{"formula": "CuIn5Te8", "sg": "P-42m, #111", "xc": "r2SCAN+rVV10", "magnetic moment [μB/atom]": 0.0}
{"formula": "BaPtSi", "sg": "I4_1md, #109", "xc": "DFT-r2SCAN", "magnetic moment [μB/atom]": 0.0}
{"formula": "Ni3Rh3O8", "sg": "P4332", "xc": "DFT-r2SCAN", "remark": "the magnetic order is undecided", "magnetic moment [μB/atom]": 0.2}
{"formula": "MoSi2-type Zr2Pd", "sg": "I4/mmm, #139", "xc": "DFT-r2SCAN", "magnetic moment [μB/atom]": 0.0}
{"formula": "Ni4Zn2AlGe", "sg": "P4/mmm, #123", "xc": "DFT-PBEsol", "magnetic moment [μB/atom]": 0.0}
{"formula": "magnesite (MgCO3)", "sg": "R-3c", "xc": "r2SCAN+rVV10", "magnetic moment [μB/atom]": 0.0}
{"formula": "WMoO6", "sg": "Pmn2_1, #31", "xc": "BEEF-vdW", "magnetic moment [μB/atom]": 0.0}
{"formula": "Ba2(PO4)I", "sg": "P2_1/c, #14", "xc": "r2SCAN+rVV10", "magnetic moment [μB/atom]": 0.0}
{"formula": "Ga6ThTe8", "sg": "P63/mmc", "xc": "r2SCAN+D4", "magnetic moment [μB/atom]": 0.0}
{"formula": "CaV2O4", "sg": "P2_1/c, #14", "xc": "r2SCAN+U", "magnetic moment [μB/atom]": 0.0}
{"formula": "TaIrCuGa", "sg": "F-43m, #216", "xc": "DFT-r2SCAN", "magnetic moment [μB/atom]": 0.0}
{"formula": "Ca3Ag8NiV16O48", "sg": "P4, #75", "xc": "r2SCANh", "remark": "the magnetic order is undecided", "magnetic moment [μB/atom]": 0.0}